Computed values

Calculations on a Ga atom (with a share of the trapped electrons; neighbours O at 1.81, 1.96 and 1.99 Å; nearest metal Ga at 2.59 Å; 1.46 Å from the defect) at an O vacancy with one H 2.8 Å away (charge -1; as H on metal; the missing O was bonded to 2 Ga and 1 Zn; the metals nearest to the vacant site are Ga at 1.5 Å, Ga at 1.5 Å, Zn at 2.6 Å, Ga at 3.5 Å and Zn at 3.5 Å) in amorphous ternary oxide containing gallium and zinc in a mole ratio of 2 to 1 with r2SCAN (remark: such values missed their lab check; a learned potential made the glass; metals trap two of the electrons) yield a gallium-71 quadrupolar coupling C_Q of -30.9 MHz and an EFG tensor asymmetry of 0.34.

Calculations on an In atom (bonded to 5 O; 3.85 Å from the defect) at an O vacancy (charge +2; the missing O was bonded to 1 In, 2 Ga and 1 Zn; nearest metals In at 2.0 Å, Ga at 2.0 Å, Zn at 2.2 Å, Ga at 2.4 Å and Ga at 3.4 Å) in amorphous In-Ga-Zn-O (In:Ga:Zn = 2:3:1) with HSE06 on r²SCAN geometries (remark: such values missed their lab check, which had only other elements; a learned potential made the glass; includes a lasting rearrangement of the glass) yield a C_Q(¹¹⁵In) of 232 MHz.

Calculations on the band of the O-H stretch of hydrogen-bonded OH bonded to Si (one mode per cell) at the reacting site after the step O-Si(SiCl3)Cl2* + H2O → O-Si(SiCl3)Cl(OH)* + HCl (earlier: Si2Cl6 binds at O-H and loses Cl as HCl; SiCl3 = trichlorosilyl) on amorphous InGaZnO4 with 6.9 OH per nm² (1.2 nm² cell) with rev-vdW-DF2 (remark: such values missed their lab check in r2SCAN+rVV10; one small patch, and a learned potential made the glass; the product may have lower forms) yield a harmonic vibrational frequency of 3002 cm-1.

Calculations on a Ga atom (bonded to 4 O; 3.44 Å from the defect) at an O vacancy holding one H (charge -1; as H on metal; the missing O was bonded to 2 In, 1 Ga and 1 Zn; nearest metals Ga at 2.1 Å, In at 2.2 Å, Zn at 2.2 Å, In at 2.4 Å and Zn at 3.2 Å) in amorphous In-Ga-Zn-O (In:Ga:Zn = 1:3:2) with HSE06 on r²SCAN geometries (remark: such values missed their lab check; a learned potential made the glass; it may ionize in a larger cell; metals trap two of the electrons, and in HSE06 such forms are almost never as stable as charge +1) yield a gallium-71 quadrupolar coupling C_Q of 14.9 MHz.

With HSE06, we obtain for Tc on Ti's site in rutile TiO2 in P42/mnm (net spin 3 μB at charge 0 and 2 μB at charge -1) (remark: depends on the cell's size; such values missed their lab check) a reorganisation energy λ for q = 0, starting at the q = -1 equilibrium geometry of 0.91 eV, a Huang–Rhys factor on the q = 0 potential energy surface, starting from the q = -1 structure of 23, an effective mode energy in charge state 0, one-dimensional 0/-1 configuration coordinate of 33 meV and an effective mode energy in charge state -1, one-dimensional 0/-1 configuration coordinate of 32 meV.

Calculations on Si/Ti-terminated TiSi(210) with one Ti atom 0.8 Å below the surface replaced by B (lattice constants b < c < a, B shifts off the site in the relaxed structure) with RPBE on rescaled rev-vdW-DF2 geometries (remark: the same calculation in rev-vdW-DF2 missed its lab check on pure metals) yield a substitutional incorporation energy (B source: gaseous BH₃ minus 3/2 H₂, Ti sink: crystalline Ti) of 2.31 eV and an E_seg (vs. equivalent site 5.1 Å deep, negative when this site is preferred) of -0.60 eV.

With RPBE, we obtain for pseudomorphic 2 ML Ag/Pt(111) (remark: the added element's arrangement is assumed) a vacuum work function of 4.41 eV.

With PBEsol ΔSCF on r²SCAN+rVV10 geometries, we obtain for an O atom (in C11H20O2; bonded to C, and to Si of the surface; accepting an H bond from O) of reacted 2,2,6,6-tetramethyl-3,5-heptanedione (enol) (inserted into a surface Si-N bond) on amorphous Si3N4 with 4.3 NH2 and 4.3 NH per nm² (coverage 0.43 per nm²) (remark: its lab check passed, but had no case like this; one small patch, and a learned potential made the glass; the surface is metastable, as it has a lower form; other products may be lower) a binding energy Eb of the oxygen 1s level with respect to the vacuum level of the surface without adsorbates (calibrated to one measured line) of 535.76 eV.